HfCsSb [P4/nmm] was studied in HSE06 hybrid DFT, where its theoretical band gap equals 0.00 eV.
C3Se8 [P-1] (at 1 GPa) was studied in HISS+SOC, where its theoretical band gap equals 2.05 eV.
Within TPSS, ZrWS3Se [Pm] is found to have a theoretical band gap of 0.00 eV.
Within PBEsol+DMFT, SnRh [Pnma] ((100) in-plane biaxial strain of -1.2%) is found to have a theoretical band gap of 0.00 eV.
Within mTASK, CH3Cl3Sn [Pnma] (at 6 GPa) is found to have a theoretical band gap of 5.11 eV.
In$_2$Se [P6$_3$/mmc] was studied in LDA+SOC, where its theoretical band gap equals 0.00 eV.
tetragonal EuCo₄P₃ [P4/mmm] (under biaxial strain of -2% in the (001) plane) was studied in HSE06 hybrid DFT, where its theoretical band gap equals 0.00 eV.
Within SCAN0, ZnBe$_4$S$_5$ [I$\bar{4}$m2] is found to have a theoretical band gap of 4.95 eV.